formula; symmetry; system; functional; remark; result
inverse spinel Zn2SnO4; P4_122; nitrogen interstitial defect; HSE06; "a lower state may be missing; the host's gap may be too narrow; this method missed its lab check"; "transition level above valence band (+3/+2) 1.07 eV; transition level below conduction band (+3/+2) 2.24 eV; transition level above valence band (+2/+1) 1.57 eV; transition level below conduction band (+2/+1) 1.74 eV; transition level above valence band (+1/0) 2.26 eV; transition level below conduction band (+1/0) 1.05 eV"
[Ru(C10H12N2O8)(H2O)]2− in water; -; "octahedral, singlet, ligand bound by 2 amine N and 3 carboxyl O; ligand, in any protonation state: ethylenediaminetetraacetate"; B3LYP-D4/C-PCM with no outer waters; -; "shortest bond length from Ru to the ligand's amine N 2.072 Å; longest bond length from Ru to the ligand's amine N 2.156 Å; shortest bond length from Ru to the ligand's carboxyl O 2.099 Å; longest bond length from Ru to the ligand's carboxyl O 2.142 Å; bond length from Ru to water 2.195 Å"
Cu; Fm-3m; cleavage through a sheet of Hf on Cu sites in the (100) plane, 3.92 Hf per nm² or 1 per 4 primitive cells of the plane, neutral cell, cut between atomic planes 1.79 Å apart, with Hf in the crystal before cleaving; r2SCAN; -; "Bader charge of Hf 1.48 e; shortest Hf-Cu distance 2.527 Å; expansion normal to the sheet 0.34 Å"
N1 Ta1; P-6m2; rhenium hopping between interstitial positions; RPBE on r²SCAN geometries; not checked against measurements; "migration barrier (within the (001) plane) 1.10 eV; migration barrier (in all three dimensions) 2.82 eV; solution energy at the highest saddle (against bulk Re) 14.18 eV"
N1 Ta2; P-3m1; free-standing 0.44 nm diameter [10-10] nanowire, 6 atoms per repeat, as Ta4N2; r2SCAN; "magnetic here, unlike the bulk, perhaps spuriously; functionals differ widely on its moments"; density of states at the Fermi level (broadened, with the Fermi level inside its gap) 0.0954 states/(eV atom)
zincblende SiGe; -; cadmium at the silicon position, an ordered alloy, charge 0, spin 1, about C3v symmetry, nucleus: Ge with 4 Si at 2.40 to 2.41 Å, 3.81 Å from the atom with the most spin, mean of 6 alike; HSE06; "the ground state is unsure; probably depends on the cell's size"; "net spin on the atom (in its Voronoi cell) 0.033 electrons; net s spin on the atom (in its PAW sphere) 0.002 electrons; net p spin on the atom (in its PAW sphere) 0.020 electrons; net d spin on the atom (in its PAW sphere) 0.001 electrons"
Si-H bond oxidation by aqueous ClO⁻ (SiGe cluster model Si(GeH3)3-H); -; 3 further explicit waters, etchant at 1 mol/L, multistep oxidation; ωB97M-V/C-PCM//B3LYP-D4; this method missed its lab check; "Gibbs energy of the reactant complex relative to the separated reactants (25 °C) 43.4 kJ/mol; Gibbs energy of the first transition state relative to the separated reactants (Si-O forms, 25 °C) 41.4 kJ/mol; Gibbs energy of the intermediate relative to the separated reactants (adduct, 25 °C) 38.1 kJ/mol; Gibbs energy of the second transition state relative to the separated reactants (H-O forms, Si-H breaks and O-Cl breaks, 25 °C) 92.3 kJ/mol; Gibbs energy of the product complex relative to the separated reactants (25 °C) -364.8 kJ/mol"
CHCHNH/NiAl(100) (Al-terminated); -; -; RPBE//rev-vdW-DF2; the same calculation in rev-vdW-DF2 missed its lab check; formation energy (against CH4(g), NH3(g) and H2(g)) 1.62 eV
α-cristobalite SiO2(101) with single silanols (one OH per surface Si) at 4.9 per nm²; -; "reaction O-MoCl4* + MeOH → O-MoCl3(OMe)* + HCl (co-reactant's ligand exchange; following O-H* + MoCl5 → O-MoCl4* + HCl; the grafted Mo is bonded to one O of the surface), 1.63 nm² cell"; r²SCAN+rVV10; "this method missed its lab check on barriers; the path ends above the lowest product, and the step's own rise may be far lower; the saddle may be that of another motion"; overall barrier (largest rise from any state to a later one, desorption included) 1.31 eV
hydroxyl-terminated bixbyite Y2O3(111) with 3.1 bridging OH groups per square nanometer; -; "C atom (in C2H5Zn; bonded to 2 H, C and Zn) of the adsorbed product of the step O-H* + ZnEt2 → O-ZnEt* + C2H6, coverage 0.52 per nm²"; HSE06 ΔSCF on r²SCAN+rVV10 geometries; "not checked against measurements; the product may have lower forms"; core-level C 1s binding-energy shift (relative to C bonded to 2 H, C and Zn in gaseous ZnEt2) -1.42 eV
Si-substituted 2H-WSe2 (P63/mmc, 2.08% of Se replaced, N_Si = 6.7×10²⁰ cm⁻³); -; bulk layered crystal, periodic array of neutral dopants, at the undoped r2SCAN+rVV10 lattice, no spin-orbit coupling; HSE06 on r²SCAN+rVV10 geometries; not checked against measurements; "band velocity relative to the undoped band's (corrected for the array's band folding, valence band, at the level that one hole per dopant would reach) 0.79; spectral weight kept by the unfolded band (valence band, at the level that one hole per dopant would reach) 76 %; share of the band on Si (valence band, at the level that one hole per dopant would reach) 1.2 %; share of the band on the replaced atom before doping (valence band, at the level that one hole per dopant would reach) 0.5 %"
Al3 Sc1; Pm-3m; yttrium diffusion via vacancies, starting from Y on Al's site and a vacancy of Al, whose lowest pair has Y moved to Sc's site, rich limits set by the pure elements or spontaneous vacancies, ignoring other compounds; r2SCAN; "this method missed its lab check; diffusion in real samples may be far faster"; "activation energy of diffusion with equilibrium vacancies (Al-rich) 2.50 eV; activation energy of diffusion with equilibrium vacancies (Sc-rich) 1.84 eV"